Simulation summary

Crystal	Space group	Case	Functional	Remark	Energy relative to the ferromagnetic start [meV per Ni atom]
tetragonal Ni₅Pd	#123	NSP calculation	LDA	doubtful: it includes the strain energy of another functional's geometry	28.49